First-principles data

Crystal	Space group	Functional	Remark	Result
RbKAlF5	Pmmm, #47	DFT (r2SCAN)	doubtful	harmonic mean of the directional hole effective masses 4.824 m_e
AlGaAs2O8	I-4m2, #119	r²SCAN+D3(BJ)	-	harmonic mean of the directional hole effective masses 1.730 m_e; highest Γ-point phonon frequency of the simulation cell 952.5 cm^-1
BaCa3Te4	Pm-3m	DFT (r2SCAN)	-	harmonic mean of the directional hole effective masses 0.366 m_e
Cu2CdSiTe3S	Cm, #8	DFT (r2SCAN)	-	harmonic mean of the directional hole effective masses 0.249 m_e; highest Γ-point phonon frequency of the simulation cell 431.8 cm^-1; formation energy referenced to the I-42m phases of Cu2CdSiS4 and Cu2CdSiTe4 28.41 meV/atom
HgZn3S3Se	R3m	DFT (r2SCAN)	-	harmonic mean of the directional hole effective masses 0.390 m_e
MgBeSn2P2As2	P1, #1	DFT (r2SCAN)	-	harmonic mean of the directional hole effective masses 0.249 m_e; highest Γ-point phonon frequency of the simulation cell 519.7 cm^-1; formation energy referenced to the Cc phases of BeSnPAs and MgSnPAs 25.04 meV/atom
Sr3Se2Te	P-3m1, #164	DFT (r2SCAN)	-	harmonic mean of the directional hole effective masses 0.504 m_e
CdHgIn2F10	P-1, #2	DFT (PBEsol)	doubtful	harmonic mean of the directional hole effective masses 5.219 m_e
CdZn4Te5	P3m1	DFT (LDA)	-	harmonic mean of the directional hole effective masses 0.267 m_e
Y4SeS3Cl4	Fmm2, #42	r²SCAN+D3(BJ)	doubtful	harmonic mean of the directional hole effective masses 0.643 m_e
Cs2Li2ZrSe4	C222	DFT (PBEsol)	-	harmonic mean of the directional hole effective masses 0.990 m_e; G_VRH 10.81 GPa; modulus of elasticity (Hill average) 26.71 GPa; Poisson's ratio (Voigt–Reuss–Hill average) 0.235; polycrystalline longitudinal elastic wave velocity v_l 2.757 km s⁻¹; S-wave velocity of the polycrystalline material 1.621 km s⁻¹
Zn4VPN6	Cm, #8	TASK	-	harmonic mean of the directional hole effective masses 0.954 m_e
CsIF	I4/mmm, #139	SG4	-	harmonic mean of the directional hole effective masses 1.586 m_e; G_VRH 6.27 GPa; modulus of elasticity (Hill average) 16.58 GPa; stiffness matrix element C11 19.86 GPa; stiffness matrix element C12 6.99 GPa
K2RbLaI6	R3, #146	DFT (r2SCAN)	doubtful	harmonic mean of the directional hole effective masses 6.582 m_e
NaAuAl2Se4	I-4, #82	N12	-	harmonic mean of the directional hole effective masses 1.454 m_e; highest Γ-point phonon frequency of the simulation cell 358.5 cm^-1
MgAg2SiSe4	I-4, #82	DFT (PBEsol)	doubtful	harmonic mean of the directional hole effective masses 0.966 m_e
Na2ZrCl6	R-3	rVV10	-	harmonic mean of the directional hole effective masses 1.094 m_e; G_VRH 8.85 GPa; modulus of elasticity (Hill average) 22.43 GPa; stiffness matrix element C11 36.40 GPa; stiffness matrix element C12 13.02 GPa
NaLaSn2O6	R3, #146	DFT (PBEsol)	-	harmonic mean of the directional hole effective masses 1.688 m_e
SrN3F	P21/m, #11	DFT (r2SCAN)	doubtful	harmonic mean of the directional hole effective masses 2.293 m_e
Ba2SiS4 (barium thiosilicate)	Ama2, #40	DFT (LDA)	-	harmonic mean of the directional hole effective masses 1.219 m_e
CaMgSi2N4	I-4, #82	PBEsol+U	doubtful	harmonic mean of the directional hole effective masses 1.843 m_e
YHfNO2	I212121, #24	r²SCAN+D3(BJ)	-	harmonic mean of the directional hole effective masses 1.005 m_e; highest Γ-point phonon frequency of the simulation cell 861.0 cm^-1
Na2BaSiTe4	I-42m	BLYP	-	harmonic mean of the directional hole effective masses 0.758 m_e
K2Li2SSe	P4mm, #99	DFT (r2SCAN)	doubtful	harmonic mean of the directional hole effective masses 1.124 m_e